In2Ga2AlSb5 [R3m] / DFT (PBE) / bulk elastic modulus 41 GPa
Sc-Zr-Pt compound ScZrPt4 [F-43m, no. 216] / DFT (PBEsol) / ΔEf -0.89 eV/atom
SiP2O7 [P63/m], -1% biaxial strain in the (0001) plane / HSE06@PBE / theoretical Eg (direct) 8.204 eV
RuO2 [Pa-3] / r2SCAN meta-GGA / density of states within about 0.4 eV of the Fermi energy 0.465 states/eV per atom / GH 165.4 GPa / E_VRH 421.6 GPa / elastic constant C11 509.0 GPa / elastic constant C12 213.3 GPa / elastic constant C44 178.2 GPa; vs measured: C44 = 144 GPa (cubic Pa-3, Brillouin scattering)